Simulation summary

Q: What does DFT-HSE06 give for 8H-zinc(II) sulfide (space group P6_3mc, #186)?
A: The HSE06 hole complexity factor is 1.2, the HSE06 hole effective mass along the lightest direction is 1.13 mₑ, the HSE06 hole effective mass along the heaviest direction is 1.21 mₑ, the minimum vertical separation between the two highest valence bands near the VBM (HSE06) is 0.00 eV, the assured HSE06 complexity factor for holes is 1.2 and the assured valence-band density of states effective mass at the HSE06 level is 1.29 mₑ.

Task: estimate the r2SCAN+rVV10 result for a fcc Rh(100)/tetragonal SnO(001) junction (remark: this method failed a lab check: work of separation).
Answer: ideal work of separation 2.70 J/m²

Task: estimate the r2SCAN+rVV10 result for a bcc Na(110)/cubic ScPdSb(110) junction (remark: this method failed a lab check: work of separation).
Answer: ideal work of separation 1.14 J/m²

Q: What does r2SCAN+rVV10 with HSE06 band edges give for the fcc Ag(111)/rhombohedral NdAlO3(11-20) contact (remark: this method failed a lab check: a barrier's change between two metals on one substrate; 4f levels left out)?
A: The Ec − EF at the interface is 1.75 eV and the EF − Ev at the interface is 3.93 eV.

Task: estimate the DFT-r2SCAN result for ZrRuGe (space group Ima2, #46).
Answer: calculated density 8.89 g/cm^3, formation energy ΔEcp relative to the most competing phases -113 meV atom⁻¹, atomization energy per atom 6.14 eV/atom and DOS at EF 0.34 per eV per atom

Task: estimate the DFT-r2SCAN result for YMgSn2 (space group I-42m, #121).
Answer: W_adh with Mg(0001) (DFT, r²SCAN) 1.05 J/m² and wetting ratio Wad/2γ with Mg(0001) (r²SCAN) 0.86

Q: What does DFT-r2SCAN give for FeTa on amorphous HfO2 (remark: a learned potential made the glass; this method failed a lab check: effective work function on HfO₂)?
A: The Φm,eff is 3.71 eV.

Task: estimate the r2SCAN+rVV10 result for a body-centered tetragonal In(110)/monoclinic ZrTe3(001) junction, fit 2.
Answer: ideal work of separation 0.611 J/m², shortest nearest-neighbor distance across the interface 3.14 Å and contact potential difference V_CPD -0.863 eV

Q: What does r2SCAN+rVV10 give for P63/mmc BaAgP(0001) on Fm-3m Li2O(111)?
A: The ideal work of separation is 0.760 J/m², the shortest nearest-neighbor distance across the interface is 2.52 Å and the interface dipole (ID) is 0.900 eV.

Task: estimate the r2SCAN+rVV10 with HSE06 band edges result for a tetragonal CuGaS2(110)/cubic NbRuSb(110) junction.
Answer: barrier height for holes going from CuGaS2 to NbRuSb -0.600 eV and barrier height for electrons going from NbRuSb to CuGaS2 0.591 eV

Q: What does r2SCAN+rVV10 give for a hexagonal Pt2Si3(10-10)/hexagonal WC(10-10) junction?
A: The ideal work of separation is 3.04 J/m², the shortest nearest-neighbor distance across the interface is 1.82 Å and the contact potential difference V_CPD is -0.466 eV.

Task: estimate the r2SCAN+rVV10 result for P42/mnm FeF2(101) on P63/mmc BaNiO3(10-10).
Answer: ideal work of separation 0.824 J/m², shortest nearest-neighbor distance across the interface 1.89 Å and interface dipole (ID) 1.39 eV

Q: What does r2SCAN+rVV10 give for a hexagonal WSe2(0001)/cubic YN(100) junction?
A: The ideal work of separation is 0.506 J/m², the shortest nearest-neighbor distance across the interface is 3.21 Å and the interface dipole (ID) is 0.520 eV.

Task: estimate the r2SCAN+rVV10 result for a cubic CoSi(100)/tetragonal Sr2ZnN2(001) junction (remark: this method failed a lab check: work of separation).
Answer: ideal work of separation 1.27 J/m²

Task: estimate the r2SCAN+rVV10 with HSE06 band edges result for a zinc-blende ZnTe(110)/post-perovskite CaPtO3(110) junction.
Answer: barrier height for holes going from ZnTe to CaPtO3 0.449 eV and barrier height for electrons going from CaPtO3 to ZnTe -0.626 eV

Task: estimate the DFT-r2SCAN result for a-SiO2/(Sr,Ta)Ox/a-HfO2 (Sr:Ta = 50:50 in the interlayer) (remark: a learned potential made the glass).
Answer: ΔVth -0.627 V, thickness gain 2.93 Å and energy per cation relative to the crystalline oxide -0.667 eV

Task: estimate the HSE06 with r2SCAN's spin-orbit shift result for 1L-BiOCl/1L-InSe.
Answer: calculated energy gap of InSe 2.39 eV and calculated energy gap of BiOCl 3.51 eV

Task: estimate the r2SCAN+rVV10 result for Pnma PdSi(101) on Cmcm Nb2B3(010).
Answer: ideal work of separation 3.78 J/m², shortest nearest-neighbor distance across the interface 2.18 Å and contact potential difference V_CPD 0.681 eV

Task: estimate the r2SCAN+rVV10 with HSE06 band edges result for the orthorhombic HfSi(001)/tetragonal ZnF2(100) contact (remark: this method failed a lab check: a barrier's change between two metals on one substrate).
Answer: Ec − EF at the interface 0.804 eV and EF − Ev at the interface 5.35 eV

Task: estimate the r2SCAN+rVV10 result for TiAl-terminated antiperovskite-type Ti3AlN(001) with a Cr(110) overlayer.
Answer: ideal work of separation 3.53 J/m², work of adhesion (capped at twice the metal surface energy) 3.53 J/m², contact angle (CA) 82.8 degrees and metal–substrate distance 2.27 Å

Q: What does r2SCAN+rVV10 with HSE06 band edges give for a rhombohedral KLaTe2(10-11)/cubic Si(100) junction, fit 2?
A: The barrier height for holes going from KLaTe2 to Si is -0.599 eV and the barrier height for electrons going from Si to KLaTe2 is 0.244 eV.

Task: estimate the r2SCAN+rVV10 with HSE06 band edges result for a hexagonal BN(0001)/orthorhombic TaVO5(100) junction.
Answer: barrier height for holes going from BN to TaVO5 2.49 eV and barrier height for electrons going from TaVO5 to BN 4.51 eV

Q: What does r2SCAN+rVV10 give for 1L-SnSb2Te4/1L-GaSe?
A: The interfacial binding energy (Eb) is 13.2 meV Å⁻², the d_int is 3.56 Å and the interfacial dipole shift is 0.0131 eV.

Task: estimate the r2SCAN+rVV10 with HSE06 band edges result for the hexagonal Mg(0001)/hexagonal Si3N4(11-20) contact, fit 3 (remark: this method failed a lab check: a barrier's change between two metals on one substrate).
Answer: Ec − EF at the interface 3.55 eV and EF − Ev at the interface 2.24 eV